Task: estimate the DFT (PBE) result for a (001) slab of Ag₄WO₄ (silver tungsten oxide) (space group I4/mmm, #139) (film thickness 7.3 Å) (remark: doubtful: it includes the strain energy of another functional's geometry).
Answer: surface energy per unit area 0.35 J/m2